Computed values

Sc0.25Zr0.75Ni2Sn [Fm-3m, #225], random solid solution by r²SCAN -> average Sc–Ni bond length 2.75 Å, average Zr–Ni bond length 2.70 Å